{"formula": "a 4-atom Ni cluster on bare TiN(111), ending in Ti", "case": "lowest flat-lying form", "xc": "DFT (PBEsol)", "remark": "the slab's magnetism may be an artefact", "shortest Ni-Ni distance within the cluster [Å]": 2.47, "shortest distance to a surface Ti atom [Å]": 2.31, "net Bader charge on the cluster [e]": -2.73, "net Hirshfeld spin moment on the cluster [μB]": 0.1, "adhesion energy against the free cluster frozen in this shape (positive if bound) [eV]": 13.76}
{"formula": "cluster of 2 Ni atoms on the clean Ta termination of θ-TaN(0001)", "case": "most stable horizontal arrangement", "xc": "DFT (PBEsol)", "shortest Ni-Ni distance within the cluster [Å]": 2.79, "shortest distance to a surface Ta atom [Å]": 2.44, "net Bader charge on the cluster [e]": -1.09, "net Hirshfeld spin moment on the cluster [μB]": 0.0, "adhesion energy against the free cluster frozen in this shape (positive if bound) [eV]": 9.50}
{"formula": "a 6-atom Ni cluster on bare tetragonal W2N(001), of the β-Mo2N type", "case": "lowest flat-lying form", "xc": "DFT (PBEsol)", "remark": "the surface is metastable, as it has a lower form; the flat form isn't level", "shortest Ni-Ni distance within the cluster [Å]": 2.29, "shortest distance to a surface N atom [Å]": 1.86, "net Bader charge on the cluster [e]": -1.60, "net Hirshfeld spin moment on the cluster [μB]": 0.0, "adhesion energy against the free cluster frozen in this shape (positive if bound) [eV]": 20.52}
{"formula": "Ni6 cluster adsorbed on monolayer WS2", "case": "most stable horizontal arrangement", "xc": "r²SCAN+rVV10", "shortest Ni-Ni distance within the cluster [Å]": 2.99, "shortest distance to a surface S atom [Å]": 2.05, "net Bader charge on the cluster [e]": 1.88, "net Hirshfeld spin moment on the cluster [μB]": 0.0, "adhesion energy against the free cluster frozen in this shape (positive if bound) [eV]": 12.16}
{"formula": "3-atom nickel nucleus on the clean NiAl(110) surface", "case": "most stable horizontal arrangement", "xc": "r²SCAN+rVV10", "shortest Ni-Ni distance within the cluster [Å]": 2.35, "shortest distance to a surface Ni atom [Å]": 2.33, "net Bader charge on the cluster [e]": -1.07, "net Hirshfeld spin moment on the cluster [μB]": 2.6, "adhesion energy against the free cluster frozen in this shape (positive if bound) [eV]": 7.42}
{"formula": "2-atom nickel nucleus on the clean AlN(10-10) surface", "case": "most stable horizontal arrangement", "xc": "r²SCAN+rVV10", "shortest Ni-Ni distance within the cluster [Å]": 2.27, "shortest distance to a surface N atom [Å]": 1.91, "net Bader charge on the cluster [e]": -0.25, "net Hirshfeld spin moment on the cluster [μB]": 2.0, "adhesion energy against the free cluster frozen in this shape (positive if bound) [eV]": 4.93}
{"formula": "3-atom nickel nucleus on the clean GaN(10-10) surface", "case": "most stable horizontal arrangement", "xc": "r²SCAN+rVV10", "shortest Ni-Ni distance within the cluster [Å]": 2.24, "shortest distance to a surface N atom [Å]": 1.89, "net Bader charge on the cluster [e]": 0.38, "net Hirshfeld spin moment on the cluster [μB]": 2.2, "adhesion energy against the free cluster frozen in this shape (positive if bound) [eV]": 6.09}
{"formula": "Ni_4 on clean monoclinic HfO2(-111)", "case": "lowest in energy among the heaped or upright isomers", "xc": "r²SCAN+rVV10", "shortest Ni-Ni distance within the cluster [Å]": 2.22, "shortest distance to a surface O atom [Å]": 1.91, "net Bader charge on the cluster [e]": 0.30, "net Hirshfeld spin moment on the cluster [μB]": 2.2, "adhesion energy against the free cluster frozen in this shape (positive if bound) [eV]": 5.71}
{"formula": "cluster of 4 Ni atoms on a 1L h-BN sheet", "case": "most stable horizontal arrangement", "xc": "r²SCAN+rVV10", "shortest Ni-Ni distance within the cluster [Å]": 2.17, "shortest distance to a surface N atom [Å]": 2.11, "net Bader charge on the cluster [e]": 0.28, "net Hirshfeld spin moment on the cluster [μB]": 4.1, "adhesion energy against the free cluster frozen in this shape (positive if bound) [eV]": 1.26}
{"formula": "a 2-atom Ni cluster on hydroxylated α-Al2O3(0001), with 15.3 bridging OH per nm²", "case": "lowest heaped or upright form", "xc": "r²SCAN+rVV10", "shortest Ni-Ni distance within the cluster [Å]": 2.11, "shortest distance to a surface O atom [Å]": 2.06, "net Bader charge on the cluster [e]": -0.01, "net Hirshfeld spin moment on the cluster [μB]": 2.1, "adhesion energy against the free cluster frozen in this shape (positive if bound) [eV]": 1.97}
{"formula": "a 3-atom Ni cluster on Ta(110)", "case": "lowest flat-lying form", "xc": "r²SCAN+rVV10", "shortest Ni-Ni distance within the cluster [Å]": 2.60, "shortest distance to a surface Ta atom [Å]": 2.42, "net Bader charge on the cluster [e]": -1.77, "net Hirshfeld spin moment on the cluster [μB]": 0.0, "adhesion energy against the free cluster frozen in this shape (positive if bound) [eV]": 11.72}
{"formula": "Ni_4 cluster adsorbed on Mo(110)", "case": "most stable horizontal arrangement", "xc": "r²SCAN+rVV10", "shortest Ni-Ni distance within the cluster [Å]": 2.53, "shortest distance to a surface Mo atom [Å]": 2.36, "net Bader charge on the cluster [e]": -1.52, "net Hirshfeld spin moment on the cluster [μB]": 0.0, "adhesion energy against the free cluster frozen in this shape (positive if bound) [eV]": 14.06}
{"formula": "2-atom Ni cluster on a free-standing MoS2 monolayer with 1/16 of the top-layer S atoms removed", "case": "most stable horizontal arrangement", "xc": "r²SCAN+rVV10", "shortest Ni-Ni distance within the cluster [Å]": 2.26, "shortest distance to a surface S atom [Å]": 2.17, "net Bader charge on the cluster [e]": 0.20, "net Hirshfeld spin moment on the cluster [μB]": 0.0, "adhesion energy against the free cluster frozen in this shape (positive if bound) [eV]": 5.36}
{"formula": "Ni_4 cluster adsorbed on Rh(111)", "case": "lowest in energy among the heaped or upright isomers", "xc": "DFT (PBEsol)", "shortest Ni-Ni distance within the cluster [Å]": 2.27, "shortest distance to a surface Rh atom [Å]": 2.45, "net Bader charge on the cluster [e]": 0.41, "net Hirshfeld spin moment on the cluster [μB]": 3.0, "adhesion energy against the free cluster frozen in this shape (positive if bound) [eV]": 8.50}
{"formula": "a 6-atom Ni cluster on bare β-Mo2N(001)", "case": "lowest heaped or upright form", "xc": "DFT (PBEsol)", "shortest Ni-Ni distance within the cluster [Å]": 2.21, "shortest distance to a surface N atom [Å]": 1.84, "net Bader charge on the cluster [e]": -0.60, "net Hirshfeld spin moment on the cluster [μB]": 0.9, "adhesion energy against the free cluster frozen in this shape (positive if bound) [eV]": 13.44}
{"formula": "4-atom Ni nanocluster on Ru(0001) with O occupying 25% of the hcp hollows in a (2×2) superstructure", "case": "most stable horizontal arrangement", "xc": "r²SCAN+rVV10", "remark": "the program warned about an electronic state; the slab's magnetism may be an artefact", "shortest Ni-Ni distance within the cluster [Å]": 2.33, "shortest distance to a surface O atom [Å]": 1.92, "net Bader charge on the cluster [e]": 0.85, "net Hirshfeld spin moment on the cluster [μB]": 3.1, "adhesion energy against the free cluster frozen in this shape (positive if bound) [eV]": 9.33}